1. La$_5$IrSe$_4$ [No. 139]: optB86b-vdW net spin moment 0.00 μB per atom
2. Ni$_3$AlO$_6$ [No. 164]: DFT (r2SCAN) median-to-maximum ratio of the plasma frequencies along the three principal axes 1, fraction of incident solar radiation absorbed by a flat surface 74 %, visible light transmittance of a film 10 nm thick 55 %, plasmonic figure of merit −ε′/ε″ at 633 nm 0.00, 633 nm reflectivity 25 %, ΔR between polarizations at 633 nm 7 points